DFT results

substrate-free ZrO2 film 6 cation layers thick, cut parallel to the (001) plane of the monoclinic P21/c crystal, (2×1) slab cell, clean, 2 In-for-Zr substitution and 1 V_O per 54 Å² surface unit cell, dopants in the surface cation plane by r²SCAN+rVV10 (remark: not checked against measurements) => mean change on doping in the bond vectors of cation layer 1, counted from the face near the dopants 0.49 Å, mean change on doping in the bond vectors of cation layer 2, counted from the face near the dopants 0.22 Å, mean change on doping in the bond vectors of cation layer 3, counted from the face near the dopants 0.07 Å, mean change on doping in the bond vectors of cation layer 4, counted from the face near the dopants 0.03 Å, mean change on doping in the bond vectors of cation layer 5, counted from the face near the dopants 0.02 Å, mean change on doping in the bond vectors of cation layer 6, counted from the face near the dopants 0.02 Å
initially bare Au(111), after adsorbing 6.9 O per nm², removal of one surface atom as Au(g), 0.87 nm² cell by RPBE//r²SCAN+rVV10 (remark: not checked against measurements; a rebuilt layer, which a real surface needn't reach; an upper bound) => energy required for removal at the least strongly held site found, any ligands being taken from the surface 3.02 eV
clean GaN(10-10), C atom (bonded to 3 H and N; one of 8 alike) of intact adsorbed Sn(NMe2)4, 1.01 nm⁻² coverage by r²SCAN+rVV10 => shortest C–H bond 1.09 Å, max. C-H bond distance 1.10 Å, d(C–N) 1.44 Å, height z (z = 0 at the top heavy atom of the adsorbate-free surface) 4.4 Å
amorphous indium-zinc oxide (1:2 In:Zn), O atom (bonded to 1 In and 3 Zn at 1.93 to 2.21 Å), defect-free quenched configuration #7 by r2SCAN (remark: such values missed their lab check; a learned potential made the glass) => nuclear quadrupole coupling constant C_Q of ¹⁷O -1.36 MHz, EFG asymmetry parameter η 0.56
amorphous In-Ga-Zn oxide (In:Ga:Zn = 3:1:1), O atom (bonded to 3 In at 2.05 to 2.07 Å), defect-free, quenched sample 5 by HSE06 on r²SCAN geometries (remark: such values missed their lab check; a learned potential made the glass) => nuclear quadrupole coupling constant C_Q of ¹⁷O 5.79 MHz
the aqueous cleavage of the Ge-Ge bond of Ge(GeH3)(OH)2-GeH3 (a cluster model of germanium) by HF, 4 further explicit waters, etchant at 1 mol/L, associative path by ωB97M-V/SMD//B3LYP-D4 (remark: this method missed its lab check) => Gibbs free energy of association of the separated reactants into the reactant complex at 25 °C 18.8 kJ mol⁻¹, free-energy difference at 25 °C (first intermediate, an adduct, minus separated reactants) 51.3 kJ mol⁻¹, ΔG_TS2 (Ge-Ge breaking, T = 25 °C, relative to the free reactants) 129.5 kJ mol⁻¹, relative free energy of the bond-cleaved second intermediate bearing a new group on its center (25 °C, sum of isolated reactants set to zero) 124.6 kJ mol⁻¹, Gibbs free energy of the product complex relative to the separated reactants at 25 °C -1.9 kJ mol⁻¹
WGe2N4/WGe2N4 bilayer at 0° twist in AbBcBbA BcCaCcB registry, site order: bottom to top, uppercase = anion by optB86b-vdW (remark: not checked against measurements) => vdW gap d_vdW (atomic plane to atomic plane) 2.866 Å, potential step (top vacuum minus bottom vacuum) 113.5 mV, interlayer shear mode (SM) frequency for rigid layers 14.6 cm^-1, layer-breathing phonon frequency with the layers treated as rigid 24.4 cm^-1, ΔV (electrostatic potential averaged over atomic sites, top layer − bottom layer) 111.9 mV
the reactant complex of the gas-phase ligand exchange RhF6 + BCl3 → RhClF5 + BCl2F, quartet by ωB97X-D3(BJ) => distance between the Rh and F atoms whose bond is broken in the reaction 2.15 Å, Mayer bond order for the rhodium–fluorine bond that undergoes cleavage in the reaction 0.23, distance between the B and Cl atoms whose bond is broken in the reaction 1.89 Å, Mayer bond order for the boron–chlorine bond that undergoes cleavage in the reaction 0.91, r(Rh–Cl) for the bond made in the reaction 3.81 Å, Mayer bond order of the Rh–Cl bond formed in the reaction 0.00
subsurface hydrogen occupying an interstitial position in Si-terminated Mo3Si(110), least tightly bound of 7 adsorbed H per cell (10.3 per nm²), incorporated at its most favorable site 2.15 to 4.3 Å into the slab, with the others kept on the surface by rev-vdW-DF2 (remark: this method missed its lab check on pure metals) => energy relative to the adsorbed state H* 1.07 eV
HfO2 in the tetragonal P42/nmc structure with Gd replacing 6.25% of the cations, charge-balanced by vacancies on 1.56% of the O sites, coherent with the (001) plane of the polar phase at 0% biaxial strain, in its own most stable orientation, one SQS supercell (Hf30Gd2O63) by r²SCAN+rVV10 (remark: the tetragonal cell is distorted, and is tetragonal only on average) => ECN(Gd) 7.4, mean bond length of gadolinium atoms 2.349 Å, mean bond length of hafnium atoms 2.125 Å, mean bond length of oxygen atoms 2.134 Å
CH3CH(CH3)OH* on Rh(111) with C5H5 preadsorbed at 1.9 nm⁻², in-plane cell area 1.57 nm² by r²SCAN+rVV10//rev-vdW-DF2 (remark: the same calculation in rev-vdW-DF2 missed its lab check on clean surfaces; the slab's lower magnetic state isn't used) => Ead (negative = bound) -0.86 eV
hydroxylated m-HfO2(001) surface at a bridging OH coverage of 7.6 nm⁻², band of the antisymmetric Hf-O stretch of OH bonded to two Hf (mixed with the symmetric Hf-O stretch of OH bonded to two Hf; bend of OH bonded to two Hf; 4 modes per cell), in-plane cell area of 1.1 nm² by HSE06-D3(BJ) => average bond length for the stretching mode 2.150 Å
bond-breaking step that turns adsorbed CH3CH(CH3)O into adsorbed CH3CHCH3 plus oxygen adatom on Si/Ti-terminated Ti5Si3(0001) by harmonic transition-state theory on optB88-vdW//rev-vdW-DF2 (remark: the same calculation in rev-vdW-DF2 missed its lab check on barriers; the program warned about an electronic state; an adsorbed atom has sunk below the surface) => log10 of the site-normalized backward rate constant in s⁻¹ at unit coverages, 300 °C -11.2
α-cristobalite SiO2(101) surface with 4.9 single silanol groups per nm², band of the C-C stretch of CH3 bonded to C (mixed with the rock of CH3 bonded to C; skeletal bend at C bonded to three C and N; the highest in wavenumber of 3 such; 4 modes per cell) at the reacting site after the step O-H* + Mo(NtBu)2(NMe2)2 → O-Mo(NtBu)2(NMe2)* + HNMe2, in-plane cell area of 1.6 nm² by rev-vdW-DF2 (remark: such values missed their lab check in r2SCAN+rVV10; the product may have lower forms) => intensity-weighted ⟨ν̃_harm⟩ 1196 cm^-1
an extra Y atom in amorphous TiN, relaxed from the largest voids, mean over sites by RPBE on r²SCAN geometries (remark: not checked against measurements; a learned potential made the glass; an estimate, as the glass settled further at some sites) => heat of solution relative to bulk Y -0.13 eV
bilayer of GaSe-type Ga2SSe (S-Ga-Ga-Se from the bottom) on ZrS2 in AbC BccB stacking, stacking written from the bottom layer up, anion sites capitalized, lattice mismatch fully accommodated by strain by rev-vdW-DF2 (remark: not checked against measurements) => VBM energy with the top-side vacuum level set to zero -6.002 eV, EC − E_vac,top -5.191 eV
zinc-blende GaAs [F-43m], As on Ga's site next to a vacancy of Ga, charge -2, spin 1/2, about Cs symmetry, nucleus: As with 4 As at 2.50 to 2.58 Å, part of the defect, 2.58 Å from the atom with the most spin by DD-PBE0 on HSE06 geometries (remark: the isotropic part lacks core polarization) => isotropic part of the ⁷⁵As hyperfine interaction 2253 MHz, axial hyperfine interaction parameter b for ⁷⁵As (where A∥ = a + 2b) 13.9 MHz
reaction Ta(cyclo[CCHCHCHCH])(Cp)* → Ta(Cp)* + cyclo[CCHCHCHCH]* on N-terminated ε-TaN(10-11) by rev-vdW-DF2 (remark: a much lower path may exist) => Ta-C bond length in the transition state (breaking bond) 2.79 Å, abs(ν_imag) at the TS, rigid slab 77 cm^-1, Q_ads^TS (Bader, net) -0.23 e, zero-point vibrational energy correction to the forward reaction barrier -0.02 eV
Ir [Fm-3m], Si-O pair (Si on Ir's site and O off-centre on a vacant Ir site), 108-site supercell, 4.26 Å apart, on lattice sites 4.72 Å apart, sharing 1 host neighbour, O beside 3 Ir by RPBE on rescaled r²SCAN geometries (remark: the same calculation in r2SCAN missed its lab check on indium's pairs in Cu and Ag; may include binding to the vacancy beside O; the interaction reaches far, so further shells and periodic images may matter) => pair binding energy (positive when binding is favorable) 0.103 eV
S-decorated O vacancy near the interface of amorphous HfO2 on amorphous InGaZnO4, 0.0 Å deep in a-HfO2, measured from interface 1 by HSE06 (remark: one site in one model; the defect moves or rebonds away from this site) => total spin magnetic moment (q = +6) 0.00 μ_B, shortest bond length of the S atom, to O, charge state +6 1.492 Å, IAO-based partial atomic charge on S at total charge +6 1.76 e
initially bare tetragonal SrTiO3(001), TiO2-ended, after adsorbing 14.9 HF per nm², 1.21 nm² cell by r²SCAN+rVV10 (remark: a rebuilt layer, which a real surface needn't reach; from a provisional projection) => bond-averaged ICOHP before surface treatment for the retained back bonds to oxygen of a raised surface strontium atom binding 5 added F -0.61 eV, average ICOHP of the intact Sr–O back bonds after modification for a lifted surface Sr atom bonded to 5 added F -0.61 eV
amorphous gallium-zinc oxide (2:1 Ga:Zn), Ga atom (bonded to 4 O; 3.30 Å from the defect) at an O vacancy (charge +2; the missing O was bonded to 2 Ga and 1 Zn; nearest metals Zn at 1.7 Å, Ga at 2.2 Å, Ga at 2.6 Å, Ga at 3.1 Å and Zn at 3.1 Å) by r2SCAN (remark: such values missed their lab check; a learned potential made the glass; includes a lasting rearrangement of the glass) => ⁷¹Ga quadrupole coupling C_Q (eQV_zz/h) 19.2 MHz, EFG asymmetry parameter η 0.60
alpha-Al2O3, substitutional Ga on the Al site complexed with substitutional C on the O site, charge 0, spin 1, about C1 symmetry, nucleus: O with 4 Al at 1.86 to 2.06 Å, 2.6 Å from the atom with the most spin by HSE06 => net p-electron spin within the atom's projector augmented-wave sphere 0.050 electrons
4H-SiC [P6_3mc], substitutional Mg on the Si site complexed with substitutional B on the C site, 4H polytype, charge 0, spin 1/2, on the hexagonal site of Si and the quasi-cubic site of C, about C1 symmetry, nucleus: Si with 4 C at 1.86 to 1.88 Å, 1.86 Å from the atom with the most spin by HSE06 (remark: this charge is never the stable one; the isotropic part lacks core polarization) => Fermi-contact hyperfine coupling a for silicon-29 24.8 MHz, silicon-29 dipolar hyperfine coupling constant (A∥ − A_iso)/2 0.55 MHz
HfSiO4 [I41/amd], Al on Si's site next to Ti on Hf's site, in its lowest form at each charge by HSE06 (remark: the supercell may bias an open shell's anisotropy; not checked against measurements) => formation energy relative to the unstrained crystal at -1.5% hydrostatic volume strain, defect charge 0 -38 meV, formation energy relative to the unstrained crystal at +1.5% hydrostatic volume strain, defect charge 0 30 meV, ΔE_form (-2% biaxial strain, (001) plane, q = 0) -246 meV, ΔE_form (+2% biaxial strain, (001) plane, q = 0) 177 meV, E_form(ε = -1%) − E_form(ε = 0), uniaxial σ ∥ [100], q = 0, lowest-energy orientation -88 meV, E_form(ε = +1%) − E_form(ε = 0), uniaxial σ ∥ [100], q = 0, lowest-energy orientation 13 meV
rhombohedral YOF, substitutional Ba on the Y site, at the chemical-potential limit giving the lowest formation energy, Δμ(Ba) = -5.53 eV, Δμ(Y) = -8.04 eV (elemental references) by r²SCAN with HSE06 band edges (remark: not checked against measurements) => E_f(q = +1, EF = E_VBM) 1.86 eV, E_f(q = -1, EF = E_VBM) 4.37 eV, energy of defect formation with the Fermi level at the gap centre 1.05 eV
a regular O atom near the interface of HfO2 on Si(001), 1.2 Å into the amorphous HfO2 from interface 2, the lower (001) face of Si against HfO2, total charge +1, reaction: H in a bond of the channel → H on the interface's O by r2SCAN (remark: one path at one site in one model; not checked against measurements) => barrier height for the reverse reaction 1.76 eV
reaction Co(acac)3* → Co(acac)2* + acac* on Si-terminated CoSi2(111) precovered with 2.0 acac per nm², 1.49 nm² cell, acac: acetylacetonate by harmonic transition-state theory on r²SCAN+rVV10//rev-vdW-DF2 (remark: the same calculation in rev-vdW-DF2 missed its lab check on clean surfaces' barriers; the surface itself rearranges; a lower path may have been missed; DFT didn't follow the whole path; may be too fast, as any rise to the separated fragments isn't counted) => 200 °C forward rate constant, log10(k/s⁻¹) -5.8, 300 °C forward rate constant, log10(k/s⁻¹) -3.0, 400 °C forward rate constant, log10(k/s⁻¹) -1.1, log10 of the reactive sticking coefficient at 300 °C, neglecting site blocking by the layer -13.8
Mo3Al [Pm-3n], substitutional La on the Al site by optB86b-vdW on r²SCAN geometries (remark: not checked against measurements) => solution energy of La relative to bulk La and bulk Al 5.14 eV
diamond cubic Si [Fd-3m], Ge on Si's site next to Pt on Si's site, net spin 0 μB at charge +2 and 1 μB at charge +1 by r2SCAN (remark: the pair isn't bound at some charges; one charge would lose its carrier to a band; this method missed its lab check) => double donor level (+2/+1) above Ev -0.03 eV, double donor level (+2/+1) below Ec 0.80 eV
W(110) surface with a 1/2 ML (2×1) oxygen overlayer in threefold sites, Cl atom (bonded to 3 W of the surface) of the adsorbed product of the step TiCl4 → TiCl3* + Cl*, 0.88 nm⁻² coverage by RPBE ΔSCF on r²SCAN+rVV10 geometries (remark: not checked against measurements; the product may have lower forms) => Cl 2p3/2 binding energy shift relative to Cl bonded to Ti in gas-phase TiCl4 (work function of the adsorbate-free surface added) -1.93 eV
amorphous In-Ga-Zn-O (In:Ga:Zn = 5:1:6), In atom (bonded to 5 O; 3.58 Å from the defect) at two interstitial H from a split H2 (charge 0; as one H on metal and a hydroxyl; the metals nearest to either H are Zn at 1.7 Å, Zn at 1.8 Å, In at 2.7 Å, Zn at 2.7 Å and Zn at 2.7 Å) by r2SCAN (remark: not checked against measurements; a learned potential made the glass; with the core hole its sign may differ) => ΔEB(In 1s, initial state) with respect to the pristine-film In average 0.06 eV, In 1s binding energy shift in the initial-state approximation, relative to the same atom without the defect 0.12 eV